formula	space group	case	method	remark	formation energy [eV]
CuCo3Ni2S8	R3m	neutral Cu_Ni (6-fold site), 28-atom cell, from the pure elements	DFT (LDA)	doubtful: it includes the strain energy of another functional's geometry	1.00
Bi2Sb2S3	R-3m	neutral Bi_Sb, 28-atom cell, from the pure elements	DFT (LDA)	doubtful: it includes the strain energy of another functional's geometry	-0.02
K2CdSn	Cmcm	neutral Va_Cd, 32-atom cell, from the pure elements	DFT (r2SCAN)	-	1.44
La3Au8Al3	P-1	neutral Va_Au (site 1 of 4), 28-atom cell, from the pure elements	r²SCAN+SOC	doubtful: it includes the strain energy of another functional's geometry	1.14
TlCrF6	R-3	neutral Cr_Tl, 32-atom cell, from the pure elements	DFT (r2SCAN)	-	-3.93
Pb3SnSSe3	Amm2	neutral S_Sn, 32-atom cell, from the pure elements	PET-MAD-S 1.6 (machine-learned potential)	-	2.02
Ba3Ga2	P4/mbm	neutral Va_Ga, 40-atom cell, Ba-rich	SOGGA	doubtful: it includes the strain energy of another functional's geometry	0.11
Y8GeAs3Te3	R-3m	neutral C interstitial, 30-atom cell, from the pure elements	hybrid DFT (HSE06)	doubtful: it includes the strain energy of another functional's geometry	-0.23
NiAg2CuO4	P2/m	neutral Cu_i, 32-atom cell, from the pure elements	WC	doubtful: it includes the strain energy of another functional's geometry	0.58
CaYPd5Ge2	P4/mmm	neutral H interstitial, 36-atom cell, from the pure elements	hybrid DFT (HSE06)	doubtful: it includes the strain energy of another functional's geometry	0.00
InGa2TeSe2	P1	neutral Te vacancy (next to 3 Ga), 36-atom cell, from the pure elements	r²SCAN+rVV10	-	2.32
Pt5SnSb	P4/mmm	neutral Sb vacancy, 28-atom cell, from the pure elements	BEEF-vdW	doubtful: it includes the strain energy of another functional's geometry	2.01